First-principles data

| Formula | System | Method | Remark | Transition-state level, with the zero of energy at the separated reactants [eV] | Activation barrier from the adsorbed state [eV] | ETS(inhibited) − ETS(uninhibited), each at its best site [eV] | Reaction energy to the adsorbed products, relative to the separated reactants [eV] | ΔE, separated reactants → separated products [eV] |
|---|---|---|---|---|---|---|---|---|
| methylated amorphous SiO2 with 2.8 × 10¹⁴ Si-CH3/cm² and 1.4 × 10¹⁴ OH/cm² (SiOCH model) | reaction O-H* + Ru(EtCp)2 → O-Ru(EtCp)* + EtCpH (Ru(EtCp)2 = bis(ethylcyclopentadienyl)ruthenium) at a full inhibitor layer of (dimethylamino)trimethylsilane (bound by SiMe3(NMe2) + H* → SiC3H9* + C2H7N; 0.7 per nm²), lateral cell area: 1.45 nm² | r2SCAN+rVV10 | not checked against measurements; one patch of a glass that a learned potential made; the slab may have a lower form | 1.79 | 2.51 | 0.60 | 1.03 | 2.46 |